CoCu₁₁ [C2/m, no. 12], (010) plane strained biaxially by +1.5%
functional: DFT (r2SCAN)
average volume per atom: 11.7 Å³ per atom